Computed values

DFT-r2SCAN gives an O atom (bonded to 2 Ga and 1 Zn; 3.70 Å from the defect) at interstitial H (charge -1; as a hydroxyl; nearest metals Ga at 2.4 Å, Zn at 2.6 Å, In at 2.6 Å, Ga at 3.0 Å and Ga at 3.1 Å) in underdense amorphous InGaZnO4 of density 4.75 g/cm³ (remark: not checked against measurements; a learned potential made the glass; metals trap two of the electrons, and in HSE06 such forms are almost never as stable as charge +1; includes a lasting rearrangement of the glass; without the cell's charged background, about 0.2 eV higher per unit of positive charge; with the core hole its sign may differ) an O 1s binding energy shift in the initial-state approximation, relative to the O mean in the pristine film of 0.18 eV and an initial-state O 1s core-level shift (CLS) from the same atom's binding energy in the pristine structure of 0.45 eV.